{"formula": "perovskite KTaO3", "case": "-3% (001) biaxial strain", "xc": "PBE", "energy relative to the unstrained cell [meV/atom]": 38.86, "mean in-plane stress, positive in tension [GPa]": -16.68}
{"formula": "SbAsN2", "case": "sheet, +0.75% biaxial strain in its plane", "xc": "PET-MAD-S 1.6+D3(BJ) (machine-learned potential)", "energy relative to the unstrained cell [meV/atom]": 0.969, "mean in-plane stress, positive in tension [N/m]": 0.657}
{"formula": "MgZn4S3Se2", "sg": "R3m, No. 160", "case": "under uniaxial strain of +2.4% in the [1-100] direction", "xc": "PET-MAD-S 1.6 (machine-learned potential)", "energy relative to the unstrained cell [meV/atom]": 3.012, "uniaxial stress, positive in tension [GPa]": 1.909}
{"formula": "CuCrO2", "sg": "C2/m, No. 12", "case": "-0.5% (001) biaxial strain", "xc": "PET-OMat-S (machine-learned potential)", "remark": "doubtful", "energy relative to the unstrained cell [meV/atom]": 0.405, "mean in-plane stress, positive in tension [GPa]": -1.133}
{"formula": "Zn2PCl", "sg": "P3m1", "case": "+3% biaxial strain in the (0001) plane", "xc": "SevenNet-l3i5+D3(BJ) (machine-learned potential)", "energy relative to the unstrained cell [meV/atom]": 13.39, "mean in-plane stress, positive in tension [GPa]": 2.985}
{"formula": "LaYAl2O6", "sg": "I-42m, No. 121", "case": "under uniaxial strain of -0.8% in the [100] direction", "xc": "SevenNet-0 (machine-learned potential)", "energy relative to the unstrained cell [meV/atom]": 0.531, "uniaxial stress, positive in tension [GPa]": -1.992}
{"formula": "RuCo2Ni2Si10", "sg": "R-3m, No. 166", "case": "biaxially strained by +2% in the (0001) plane, cell otherwise fixed", "xc": "SevenNet-0 (machine-learned potential)", "energy relative to the unstrained cell [meV/atom]": 10.55, "mean in-plane stress, positive in tension [GPa]": 5.926}
{"formula": "HgSnCO", "sg": "R3m", "case": "+5.4% shear strain between [1-100] and [0001]", "xc": "PBE+D3", "energy relative to the unstrained cell [meV/atom]": 5.489, "shear stress [GPa]": 1.794}
{"formula": "Li2PbMgP2O8", "sg": "P-3, No. 147", "case": "under uniaxial strain of -1.6% in the [11-20] direction", "xc": "PBE", "energy relative to the unstrained cell [meV/atom]": 1.179, "uniaxial stress, positive in tension [GPa]": -2.067}
{"formula": "NaLaZr2O6", "sg": "I-42m, No. 121", "case": "-1% (001) biaxial strain", "xc": "PET-MAD-S 1.6+D3(BJ) (machine-learned potential)", "energy relative to the unstrained cell [meV/atom]": 2.526, "mean in-plane stress, positive in tension [GPa]": -3.090}
{"formula": "cubic SrTiO3", "sg": "Pm-3m, No. 221", "case": "under uniaxial strain of +0.8% in the [110] direction", "xc": "LDA", "energy relative to the unstrained cell [meV/atom]": 0.701, "uniaxial stress, positive in tension [GPa]": 2.478}
{"formula": "Au2CuSn3", "sg": "P-3m1, No. 164", "case": "under uniaxial strain of +0.75% in the [0001] direction", "xc": "PET-OMat-S (machine-learned potential)", "energy relative to the unstrained cell [meV/atom]": 0.325, "uniaxial stress, positive in tension [GPa]": 0.592}
{"formula": "Sn2Si3Ge5", "sg": "R3m", "case": "-0.75% biaxial strain in the (11-20) plane", "xc": "PET-OMat-S (machine-learned potential)", "energy relative to the unstrained cell [meV/atom]": 1.082, "mean in-plane stress, positive in tension [GPa]": -0.959}
{"formula": "Ge2N2O", "sg": "Cmc21, No. 36", "case": "-1.2% (100) biaxial strain", "xc": "SevenNet-l3i5 (machine-learned potential)", "energy relative to the unstrained cell [meV/atom]": 2.310, "mean in-plane stress, positive in tension [GPa]": -2.160}
{"formula": "CdHgSSe", "sg": "Pmm2", "case": "+3.6% biaxial strain in the (001) plane", "xc": "RPBE", "energy relative to the unstrained cell [meV/atom]": 8.962, "mean in-plane stress, positive in tension [GPa]": 1.332}
{"formula": "Ni4GeSi3", "sg": "Pm, No. 6", "case": "+0.8% (001) biaxial strain", "xc": "GFN1-xTB (tight binding)", "remark": "doubtful: it relaxed to a cell whose proportions differ from the given one's by over 8%", "energy relative to the unstrained cell [meV/atom]": 0.654, "mean in-plane stress, positive in tension [GPa]": 1.049}
{"formula": "D022-TiGa3", "case": "biaxially strained by +1.6% in the (100) plane, cell otherwise fixed", "xc": "PET-OMat-S (machine-learned potential)", "energy relative to the unstrained cell [meV/atom]": 4.671, "mean in-plane stress, positive in tension [GPa]": 3.040}
{"formula": "HfTiS4", "sg": "P-3m1", "case": "-1% biaxial strain in the (0001) plane", "xc": "rev-vdW-DF2", "energy relative to the unstrained cell [meV/atom]": 2.357, "mean in-plane stress, positive in tension [GPa]": -1.725}
{"formula": "AgAuTe", "sg": "Cmcm, No. 63", "case": "under uniaxial strain of -1.5% in the [001] direction", "xc": "PET-OMat-S+D3(BJ) (machine-learned potential)", "remark": "doubtful: it relaxed to a cell whose proportions differ from the given one's by over 8%", "energy relative to the unstrained cell [meV/atom]": 0.145, "uniaxial stress, positive in tension [GPa]": -0.148}
{"formula": "Na6Cl5Br", "sg": "Cmmm, No. 65", "case": "-1.5% (010) biaxial strain", "xc": "PBE", "energy relative to the unstrained cell [meV/atom]": 2.364, "mean in-plane stress, positive in tension [GPa]": -0.886}
{"formula": "CoCu", "sg": "P-6m2, No. 187", "case": "+0.8% (10-10) biaxial strain", "xc": "CHGNet 0.3.0 (machine-learned potential)", "energy relative to the unstrained cell [meV/atom]": 0.573, "mean in-plane stress, positive in tension [GPa]": 1.105}
{"formula": "WMoS2Se2", "sg": "Pm, No. 6", "case": "biaxially strained by -1.5% in the (001) plane, cell otherwise fixed", "xc": "PET-OMat-S+D3(BJ) (machine-learned potential)", "energy relative to the unstrained cell [meV/atom]": 6.500, "mean in-plane stress, positive in tension [GPa]": -3.841}
{"formula": "Ti5SnN6", "sg": "C2/m, No. 12", "case": "+4.5% (001) biaxial strain", "xc": "GFN1-xTB (tight binding)", "energy relative to the unstrained cell [meV/atom]": 35.07, "mean in-plane stress, positive in tension [GPa]": 12.15}
{"formula": "cubic diamond (C)", "case": "+1% (110) biaxial strain", "xc": "GFN1-xTB (tight binding)", "energy relative to the unstrained cell [meV/atom]": 4.698, "mean in-plane stress, positive in tension [GPa]": 13.30}